Q: What does r²SCAN+rVV10 with HSE06 band edges give for the cubic NaCl(100)/orthorhombic Rb₂PtS₂(001) interface?
A: The band offset VBM(NaCl) − VBM(Rb₂PtS₂) is -4.75 eV and the band offset CBM(NaCl) − CBM(Rb₂PtS₂) is -0.471 eV.

Q: What does r²SCAN+rVV10 with HSE06 band edges give for the orthorhombic Bi₂Al₄O₉(010)/tetragonal CuGaSe₂(110) interface?
A: The band offset VBM(Bi₂Al₄O₉) − VBM(CuGaSe₂) is -2.91 eV and the band offset CBM(Bi₂Al₄O₉) − CBM(CuGaSe₂) is -0.410 eV.

Q: What does r²SCAN+rVV10 with HSE06 band edges give for P-43m Cu3NbSe4(110) on Pbam PbZrO3(100)?
A: The band offset VBM(Cu₃NbSe₄) − VBM(PbZrO₃) is 0.838 eV and the band offset CBM(Cu₃NbSe₄) − CBM(PbZrO₃) is -0.547 eV.

Q: What does r²SCAN+rVV10 with HSE06 band edges give for the monoclinic HfSe₃(001)/orthorhombic AlGaN₂(100) [wurtzite (11-20)] interface?
A: The band offset VBM(HfSe₃) − VBM(AlGaN₂) is 0.274 eV and the band offset CBM(HfSe₃) − CBM(AlGaN₂) is -3.29 eV.

Task: estimate the r²SCAN+rVV10 with HSE06 band edges result for I-42d CuAlTe2(001) on F-43m CdS(100), fit 2.
Answer: band offset VBM(CuAlTe₂) − VBM(CdS) 1.58 eV and band offset CBM(CuAlTe₂) − CBM(CdS) 1.58 eV

Task: estimate the r²SCAN+rVV10 with HSE06 band edges result for Fm-3m SrF2(110) on Fd-3m ZnCr2O4(110).
Answer: band offset VBM(SrF₂) − VBM(ZnCr₂O₄) -3.82 eV and band offset CBM(SrF₂) − CBM(ZnCr₂O₄) 0.994 eV

Q: What does r²SCAN+rVV10 with HSE06 band edges give for P4/nmm SrHCl(001) on Fm-3m CaS(100)?
A: The band offset VBM(SrHCl) − VBM(CaS) is -0.766 eV and the band offset CBM(SrHCl) − CBM(CaS) is 0.880 eV.

Q: What does r²SCAN+rVV10 with HSE06 band edges give for the trigonal SnS₂(0001)/cubic BeSe(111)A interface?
A: The band offset VBM(SnS₂) − VBM(BeSe) is -1.74 eV and the band offset CBM(SnS₂) − CBM(BeSe) is -2.79 eV.